First-principles data

monoclinic HfO<sub>2</sub>(-111) hydroxylated with 2.3 terminal OH, 2.3 bridging OH and 2.3 H<sub>2</sub>O per nm², etch step *Hf + *OH + HF(g) + H2O(g) → *Hf-F + H2O(g) + H2O(g) (HF turning OH into H2O, with H2O as the proton's relay), 1.31 nm^2 surface supercell
functional: HSE06-D3(BJ)//r2SCAN+rVV10
remark: not checked against measurements; a better way to the gas may need less
desorption energy of both gaseous products: 1.82 eV